When a Si atom occupying a N lattice site in cubic Al₄AsN₃ (P-43m, no. 215) (1 in 12) is calculated with HSE06 (remark: doubtful), the total magnetization of the cell is 0.000 μ_B and the maximum local spin moment is 0.000 μ_B. We ran LDA on cubic Al₄As₃P (P-43m, no. 215) (remark: doubtful) and found that its static ε_r is 11. We ran SCAN on neutral O in an interstitial position in orthorhombic SnPtS₄ (Imma, no. 74) (24-atom cell) and found that its theoretical largest gap near E_F is 0.945 eV and its theoretical ε(lowest unoccupied) − ε(highest occupied) is 0.945 eV. When a B atom occupying a Be lattice site in quartz-type beryllium difluoride (P3₁21, no. 152) (1 in 9) is calculated with r2SCAN, the ΔE_sub is 7.5 eV. When the (100) surface of orthorhombic HfZrCN (Pmn2₁, no. 31) (9.7 Å film) is calculated with r²SCAN+D3(BJ), the density of electronic states g(E) within roughly 0.2 eV on either side of the Fermi level is 0.414 states/eV per atom. We ran PET-OMAD-S (machine-learned potential) on the (11-20) surface of rhombohedral Ga₂SbBi (R3m, no. 160) (4.5 Å film) and found that its surface energy is 0.4 J m⁻². When the (11-20) surface of rhombohedral CuTiO₂ (R-3m, no. 166) (5.8 Å film) is calculated with SevenNet-l3i5 (machine-learned potential), the surface energy is 0.9 J m⁻². We ran PBEsol on tetragonal Ti₂PdZn (P4/mmm, no. 123) and found that its unit-cell parameter a is 3.188 Å, its length of lattice vector c is 5.943 Å, its density is 7.354 g/cm³, its average nearest-neighbor distance is 2.695 Å and its min. internuclear distance is 2.691 Å.